DFT results

HISS+SOC predicts that a (110)-oriented film of MgPtIn (thickness: approx. 11 Å) has a mean density of states in a window of roughly ±0.2 eV centred on E_F of 0.408 states/eV per atom.